First-principles data

At the PBEsol level, SnMgNa2Se4 in No. 121 shows a density of 4.34 g/cm³ and an energy above competing phases of 37 meV/atom.
At the r2SCAN level, Ti2Sc3Si3 in No. 193 shows a density of 3.68 g/cm³, an energy above competing phases of 13 meV/atom, a cohesive energy of 5.23 eV/atom and a states at Fermi level of 0.67 per eV per atom.
At the r²SCAN+rVV10 level, YCdScTe4 in Imma shows a density of 5.38 g/cm³, an energy above competing phases of 22 meV/atom and a cohesive energy of 4.09 eV/atom.
At the r2SCAN level, MgLiSbO4 in No. 91 shows a density of 4.61 g/cm³, an energy above competing phases of 21 meV/atom and a cohesive energy of 4.63 eV/atom.